an antipolar Pbca ZrO2 (100) slab in vacuum (6 cation layers) (indexed on a 10.1 × 5.3 × 5.1 Å cell, with 1 × (O replaced by NH) on each face per 27 Å² cell) was studied in HSE06 on r²SCAN+rVV10 geometries (remark: this method missed its lab check; sensitive to the arrangement of H; the k-mesh can miss a band edge), where its depth of the bulk valence band maximum below the average of the two surface vacuum levels equals 7.68 eV.